DFT results

crystal, system, theory, remark, upper limit of log10 k∞ (k∞ in s⁻¹) at 200 °C, upper limit of log10 k∞ (k∞ in s⁻¹) at 300 °C, upper limit of log10 k∞ (k∞ in s⁻¹) at 400 °C
the gas-phase reaction Ge(hmds)2 → Ge(hmds) + hmds, hmds: bis(trimethylsilyl)amido, a collision-limit estimate on PBE0-D3(BJ), not checked against measurements, -14.7, -8.2, -3.6
gas-phase reaction BiHMe2 → BiMe2 + H, -, a collision-limit estimate on r²SCAN-D4//PBE0-D3(BJ), not checked against measurements, -10.3, -5.6, -2.4
the gas-phase reaction AlMeCl2(py) → AlMeCl2 + pyridine, py: pyridine, a collision-limit estimate on ωB97M-V//PBE0-D3(BJ), not checked against measurements, 2.5, 5.3, 7.2
the gas-phase reaction Ta(NEt)(OMe)3 → Ta(NEt)(OMe)2 + OMe, -, a collision-limit estimate on ωB97M-V//PBE0-D3(BJ), not checked against measurements, -31.6, -22.6, -16.3
gas-phase reaction GaMe3(NH2Me) → GaMe3 + MeNH2, -, a collision-limit estimate on CCSD(T)//PBE0-D3(BJ), not checked against measurements, 9.1, 10.6, 11.6
the gas-phase reaction Hf(SiH3)Cl3 → Hf(SiH3)Cl2 + Cl, -, a collision-limit estimate on ωB97M-V//PBE0-D3(BJ), not checked against measurements, -39.9, -29.8, -22.7
gas-phase reaction V(tBu)Cl3 → VCl3 + tBu, -, a collision-limit estimate on PBE0-D3(BJ), not checked against measurements, 3.4, 6.3, 8.2
gas-phase reaction GeH2(NMe2)2 → GeH(NMe2)2 + H, -, a collision-limit estimate on ωB97M-V//PBE0-D3(BJ), not checked against measurements, -19.8, -13.3, -8.8
gas-phase reaction Zr(NH2)2(NMe2)2 → Zr(NH2)(NMe2)2 + NH2, -, a collision-limit estimate on ωB97M-V//PBE0-D3(BJ), not checked against measurements, -28.3, -20.4, -14.8
the gas-phase reaction Cd(NH2)2 → Cd(NH2) + NH2, -, a collision-limit estimate on ωB97M-V//PBE0-D3(BJ), not checked against measurements, -14.6, -8.9, -5.0
the gas-phase reaction BH2(CF3) → BH(CF3) + H, -, a collision-limit estimate on PBE0-D3(BJ), not checked against measurements, -30.7, -22.4, -16.5
the gas-phase reaction Rh(CO)3(NO) → Rh(CO)2(NO) + CO, -, a collision-limit estimate on PBE0-D3(BJ), not checked against measurements, 7.4, 9.3, 10.7
the gas-phase reaction ReF3 → ReF2 + F, -, a collision-limit estimate on PBE0-D3(BJ), not checked against measurements, -29.7, -21.6, -15.9
the gas-phase reaction SiH3(OSiH3) → SiH3 + OSiH3, -, a collision-limit estimate on CCSD(T)//PBE0-D3(BJ), not checked against measurements, -41.1, -30.7, -23.4
gas-phase reaction ZnCl2(thf) → ZnCl2 + THF, thf: tetrahydrofuran, a collision-limit estimate on r²SCAN-D4//PBE0-D3(BJ), not checked against measurements, 9.0, 10.4, 11.5
gas-phase reaction Rh(iPr-amd)(chd) → Rh(iPr-amd) + chd, "chd: 1,3-cyclohexadiene, iPr-amd: N,N'-diisopropylacetamidinato", a collision-limit estimate on CCSD(T)//PBE0-D3(BJ), not checked against measurements; a ground state's spin is unsure, -17.0, -10.5, -5.9
the gas-phase reaction Si(OMe)3(OtBu) → Si(OMe)2(OtBu) + OMe, -, a collision-limit estimate on PBE0-D3(BJ), not checked against measurements, -34.1, -24.7, -18.1
the gas-phase reaction IrCp(CO)(PF3) → IrCp(PF3) + CO, -, a collision-limit estimate on CCSD(T)//PBE0-D3(BJ), not checked against measurements, -13.7, -8.1, -4.1
the gas-phase reaction SnCl3(OiPr) → SnCl3 + OiPr, -, a collision-limit estimate on r²SCAN-D4//PBE0-D3(BJ), not checked against measurements, -12.0, -6.5, -2.6
gas-phase reaction HfCl3(OCH2CF3) → HfCl3 + OCH2CF3, -, a collision-limit estimate on r²SCAN-D4//PBE0-D3(BJ), not checked against measurements, -35.1, -25.6, -18.9
gas-phase reaction Sn(NCO)4 → Sn(NCO)3 + NCO, -, a collision-limit estimate on PBE0-D3(BJ), not checked against measurements, -19.4, -12.9, -8.3
the gas-phase reaction Li(acac) → Li + acac, acac: acetylacetonato, a collision-limit estimate on ωB97M(2)//PBE0-D3(BJ), not checked against measurements, -35.1, -26.0, -19.5
gas-phase reaction GeCl3(OMe) → GeCl3 + OMe, -, a collision-limit estimate on PBE0-D3(BJ), not checked against measurements, -17.7, -11.3, -6.8
gas-phase reaction TaF4(NEtMe) → TaF4 + NEtMe, -, a collision-limit estimate on PBE0-D3(BJ), not checked against measurements, -18.4, -11.8, -7.1